With DFT-HSE06, we obtain for AgAsF4 [P4/mmm] a D_calc of 5.399 g/cc, an average nearest-neighbor distance ⟨d_NN⟩ of 2.252 Å, an a of 3.657 Å, a cell length c of 5.953 Å and a mean As-site bond distance (CN = 8) of 2.195 Å. Calculations on orthorhombic RuRh4Ni [Amm2] with DFT-PBEsol yield a D_calc of 12.12 g/cc, an average nearest-neighbor distance ⟨d_NN⟩ of 2.609 Å, an a of 4.264 Å, a b of 2.674 Å, a cell length c of 13.74 Å and a mean Rh-site bond distance (CN = 12) of 2.646 Å. With DFT-HSE06, we obtain for cubic Rb2MgCdF6 [Fm-3m] ((001)-plane biaxial strain: -2%) a D_calc of 4.665 g/cc, an average nearest-neighbor distance ⟨d_NN⟩ of 2.202 Å, a distance from rubidium to the closest atom in its first coordination shell of 2.951 Å, a longest center-to-vertex distance in the Rb coordination polyhedron of 3.003 Å and an out-of-plane strain normal to (001) of 1.420 %. Calculations on bcc Ar with HSE06+D3 yield a D_calc of 1.549 g/cc. As measured, Ar (fcc, Fm-3m) has a density of 1.77 g/cm³. With DFT-r2SCAN, we obtain for trigonal AlSiSb [P-3m1] a D_calc of 3.691 g/cc, an average nearest-neighbor distance ⟨d_NN⟩ of 2.557 Å, an a of 4.181 Å, a cell length c of 10.51 Å and a mean Si-site bond distance (CN = 4) of 2.526 Å. With DFT-r2SCAN, we obtain for Hf4Cu3 [I4/mmm] a D_calc of 12.32 g/cc, an average nearest-neighbor distance ⟨d_NN⟩ of 2.742 Å, an a of 3.205 Å, a cell length c of 23.73 Å and a d_avg (Hf site to first-shell neighbours) of 3.046 Å. Calculations on GaSb-I with DFT-r2SCAN yield a D_calc of 5.514 g/cc, an average nearest-neighbor distance ⟨d_NN⟩ of 2.656 Å, an a of 6.133 Å and a mean Ga-site bond distance (CN = 4) of 2.656 Å. In experiments on it, the density is 5.619 g/cm³ (sphalerite) and a = 6.095 Å (zincblende). Calculations on tetragonal SrMnAs2 [I4/mmm] (P = 1.5 GPa) with DFT-PBEsol yield a D_calc of 5.796 g/cc, an average nearest-neighbor distance ⟨d_NN⟩ of 2.701 Å and a d_avg (As site to first-shell neighbours) of 2.786 Å. Calculations on orthorhombic C2HgN2Se2 [Cmce] with r2SCAN+D3(BJ) yield a D_calc of 4.484 g/cc, an average nearest-neighbor distance ⟨d_NN⟩ of 1.585 Å, an a of 6.364 Å, a b of 13.05 Å, a cell length c of 7.323 Å and a d_avg (Se site to first-shell neighbours) of 2.208 Å. With DFT-r2SCAN, we obtain for tetragonal Pt8Ge [I4/mmm] a D_calc of 19.77 g/cc, an average nearest-neighbor distance ⟨d_NN⟩ of 2.727 Å, an a of 8.299 Å, a cell length c of 3.983 Å and a mean Pt-site bond distance (CN = 12) of 2.787 Å. With DFT-r2SCAN, we obtain for LaAgGa [P63/mmc] a D_calc of 7.243 g/cc, an average nearest-neighbor distance ⟨d_NN⟩ of 2.903 Å, an a of 4.675 Å, a cell length c of 7.668 Å and a mean Ag-site bond distance (CN = 3) of 2.699 Å. With DFT-PBEsol, we obtain for rhombohedral Pb2Hg2SnSe5 [R3m] a D_calc of 8.602 g/cc, an average nearest-neighbor distance ⟨d_NN⟩ of 2.921 Å, an a of 4.203 Å, a cell length c of 100.6 Å and a mean Hg-site bond distance (CN = 6) of 2.881 Å. With DFT-r2SCAN, we obtain for tetragonal AgCu8 [I4/mmm] a D_calc of 9.351 g/cc, an average nearest-neighbor distance ⟨d_NN⟩ of 2.526 Å, an a of 2.612 Å, a cell length c of 32.07 Å and a minimum nearest-neighbour distance for Ag of 2.612 Å. With DFT-PBEsol, we obtain for trigonal Rb2NaCoH6 [P-3m1] a D_calc of 2.631 g/cc, an average nearest-neighbor distance ⟨d_NN⟩ of 1.872 Å, an a of 5.883 Å, a cell length c of 5.452 Å and a mean Co-site bond distance (CN = 6) of 1.555 Å. With rev-vdW-DF2, we obtain for TiTe2 [C2/m] a D_calc of 6.328 g/cc, an average nearest-neighbor distance ⟨d_NN⟩ of 2.767 Å, an a of 6.503 Å, a b of 3.757 Å, a cell length c of 6.510 Å and a conventional unit cell angle β of 90.03 degrees. Measurements on TiTe2 (CdI2 type, P-3m1) find a density of 6.26 g/cm³ (X-ray diffraction). Calculations on TlRbLi2Te2 [P4mm] with DFT-PBEsol yield a D_calc of 5.171 g/cc, an average nearest-neighbor distance ⟨d_NN⟩ of 3.004 Å, an a of 4.773 Å, a cell length c of 7.879 Å and a mean Tl-site bond distance (CN = 14) of 3.747 Å. Calculations on A15 V3Ga [Pm-3n] with DFT-r2SCAN yield a D_calc of 6.859 g/cc, an average nearest-neighbor distance ⟨d_NN⟩ of 2.450 Å, an a of 4.759 Å and a mean V-site bond distance (CN = 14) of 2.765 Å. As measured, it has a density of 6.6 g/cm³ (A15 (Cr3Si type)) and a = 4.821 Å (SiCr3 type). With r2SCAN+D3(BJ), we obtain for Ge3S2Te4 [P3m1] a D_calc of 5.802 g/cc, an average nearest-neighbor distance ⟨d_NN⟩ of 2.651 Å, an a of 3.662 Å, a cell length c of 19.53 Å and a d_avg (Ge site to first-shell neighbours) of 2.628 Å. With DFT-r2SCAN, we obtain for monoclinic Ag4Zn2Sn2SOTe6 [Cm] a D_calc of 5.950 g/cc, an average nearest-neighbor distance ⟨d_NN⟩ of 2.442 Å, an a of 12.59 Å, a b of 8.592 Å, a cell length c of 8.328 Å and a conventional unit cell angle β of 90.28 degrees. With DFT-PBEsol, we obtain for Ag4InGa5 [Cm] a D_calc of 7.852 g/cc, an average nearest-neighbor distance ⟨d_NN⟩ of 2.689 Å, an a of 12.78 Å, a b of 4.461 Å, a cell length c of 7.617 Å and a conventional unit cell angle β of 119.3 degrees. Calculations on orthorhombic ZrTi5S8 [Cmmm] with DFT-r2SCAN yield a D_calc of 4.057 g/cc, an average nearest-neighbor distance ⟨d_NN⟩ of 2.456 Å, an a of 7.012 Å, a b of 9.751 Å, a cell length c of 7.028 Å and a d_avg (S site to first-shell neighbours) of 2.482 Å. With DFT-r2SCAN, we obtain for monoclinic CsY5S8 [C2/m] a D_calc of 3.601 g/cc, an average nearest-neighbor distance ⟨d_NN⟩ of 2.756 Å, an a of 20.40 Å, a b of 4.000 Å, a cell length c of 9.721 Å and a conventional unit cell angle β of 104.2 degrees. Calculations on Ta4SnC2As [P-6m2] with DFT-r2SCAN yield a D_calc of 13.06 g/cc, an average nearest-neighbor distance ⟨d_NN⟩ of 2.354 Å, an a of 3.300 Å, a cell length c of 12.69 Å and a mean Sn-site bond distance (CN = 12) of 3.134 Å. Calculations on triclinic Sr8Sn3GeP8 [P1] with DFT-PBEsol yield a D_calc of 4.302 g/cc, an average nearest-neighbor distance ⟨d_NN⟩ of 2.677 Å, an a of 7.240 Å, a b of 8.393 Å, a cell length c of 9.057 Å and a d_avg (Sr site to first-shell neighbours) of 3.239 Å. Calculations on TaNbRu3 [I4mm] with DFT-r2SCAN yield a D_calc of 12.24 g/cc and an average nearest-neighbor distance ⟨d_NN⟩ of 2.626 Å. With DFT-r2SCAN, we obtain for Sc2HfNiCu2Al3 [Cm] a D_calc of 6.138 g/cc, an average nearest-neighbor distance ⟨d_NN⟩ of 2.573 Å, an a of 13.79 Å, a b of 7.022 Å, a cell length c of 6.901 Å and a conventional unit cell angle β of 119.9 degrees. Calculations on Hf2OsAl3 [P63/mmc] with DFT-r2SCAN yield a D_calc of 10.43 g/cc, an average nearest-neighbor distance ⟨d_NN⟩ of 2.737 Å, an a of 5.214 Å, a cell length c of 8.496 Å and a mean Os-site bond distance (CN = 6) of 2.604 Å. With DFT-r2SCAN, we obtain for PdAu6Al [I4/mmm] a D_calc of 16.29 g/cc, an average nearest-neighbor distance ⟨d_NN⟩ of 2.813 Å, an a of 4.016 Å, a cell length c of 16.63 Å and a mean Al-site bond distance (CN = 12) of 2.815 Å. With r2SCAN+rVV10, we obtain for Sn5Ge3O8 [P4mm] (P4mm order with 33% unlike pairs) a D_calc of 6.151 g/cc, an average nearest-neighbor distance ⟨d_NN⟩ of 2.143 Å, an a of 3.713 Å and a cell length c of 18.40 Å. Calculations on cubic InBr [Fm-3m] with DFT-HSE06 yield a D_calc of 4.303 g/cc, an average nearest-neighbor distance ⟨d_NN⟩ of 3.349 Å, an a of 6.698 Å and a mean Br-site bond distance (CN = 6) of 3.349 Å. In the lab, InBr (Cmcm) shows a density of 4.98 g/cm³. With DFT-r2SCAN, we obtain for Mn2Hf3Si4 [C2/m] a D_calc of 9.264 g/cc, an average nearest-neighbor distance ⟨d_NN⟩ of 2.413 Å, an a of 9.642 Å, a b of 3.982 Å, a cell length c of 7.506 Å and a conventional unit cell angle β of 109.5 degrees. With DFT-r2SCAN, we obtain for Pt3CuAl2 [P3m1] a D_calc of 13.43 g/cc, an average nearest-neighbor distance ⟨d_NN⟩ of 2.535 Å, an a of 2.857 Å, a cell length c of 12.30 Å and a mean Pt-site bond distance (CN = 12) of 2.779 Å.